DFT results

* cerium zirconium oxide (CeZr$_{7}$O$_{16}$) in P1: r²SCAN nearest neighbours (Zr–O) 2.02 Å, nearest neighbours (Ce–O) 2.16 Å
* Ti$_{4}$Zn$_{5}$ intermetallic in I4/mmm: r²SCAN nearest neighbours (Ti–Zn) 2.76 Å
* Sc$_{4}$CuAgAu$_{2}$ intermetallic in R$\bar{3}$m: r²SCAN nearest neighbours (Sc–Cu) 2.83 Å, nearest neighbours (Sc–Au) 2.87 Å, nearest neighbours (Sc–Ag) 2.93 Å
* lanthanum titanium palladium antimonide (La$_{2}$TiPd$_{4}$Sb$_{3}$) in P$\bar{4}$m2: r²SCAN nearest neighbours (Pd–Sb) 2.63 Å, nearest neighbours (Ti–Pd) 2.64 Å, nearest neighbours (La–Sb) 3.37 Å